BeCl3Cs (C2/m, No. 12) by r2SCAN => cell length b 9.027 angstrom, unit-cell parameter c 5.639 angstrom, crystallographic density D_x 2.856 g/cc, mean nearest-neighbour (NN) spacing 2.321 angstrom, lattice angle β of the conventional cell 90.21 °, mean nearest-neighbour distance of Cl 2.018 angstrom
LiCuGa2Se4 (I-4), -0.75% uniaxial strain along [110] by r2SCAN => softest optical mode frequency at q = 0 (negative if unstable) 68.39 cm^-1, relative permittivity ε_r (electronic contribution, averaged over directions) 7.118, long-wavelength index of refraction (isotropic average) 2.668
F2LaS2Sb (Pmn21, No. 31) by rVV10 (remark: without LO-TO splitting) => highest-frequency Γ mode without LO–TO splitting 354 cm^-1
FrLi3S2 (P-3m1, No. 164), +1% biaxial strain in the (10-10) plane by PBEsol => calculated band gap 2.44 eV
N2OTi2 (I4/mmm, No. 139), on the lattice of Hf2N2O by PBEsol => softest optical mode frequency at q = 0 (negative if unstable) -147.8 cm^-1
HfMoN2 (Pnnm, No. 58) by HSE06 => average DOS within approximately ±0.2 eV of the Fermi level 0.328 states/eV per atom
SSe5Te2W4 (P1, No. 1) by HSE06+D3(BJ) => B_0 70 GPa
BiIn4Sb2Se (I-42m, No. 121), +1% biaxial strain in the (100) plane by r2SCAN => volume per atom 36.2 Å³ per atom